{"compound": "Ca₆Mg₂Rh", "space_group": "Fm3̄m, #225", "method": "r2SCAN", "field gradient Vzz (Ca) [×10²¹ V/m²]": -2.00, "field gradient's asymmetry (Ca)": 0.00, "quadrupole coupling size (Ca) [MHz]": 1.97, "highest NQR line (Ca) [MHz]": 0.423, "field gradient Vzz (Mg) [×10²¹ V/m²]": 0.00, "field gradient Vzz (Rh) [×10²¹ V/m²]": 0.00}
{"compound": "Sr₂Pt₄ZnSb₃", "space_group": "P4̄m2, #115", "method": "r2SCAN", "mean Bader basin volume (Sr) [Å³]": 18.8, "mean Bader basin volume (Pt) [Å³]": 25.8, "mean Bader basin volume (Zn) [Å³]": 15.1, "mean Bader basin volume (Sb) [Å³]": 22.5}
{"compound": "Sc₄PdAgZn₂", "space_group": "R3̄m, #166", "method": "r2SCAN", "electrons per atom (filled shells, Zn 3d)": 9.9, "band centre from the Fermi level (filled shells, Zn 3d) [eV]": -7.32}
{"compound": "RbGdW2O8", "space_group": "C2/c", "method": "r2SCAN", "bulk modulus [GPa]": 100}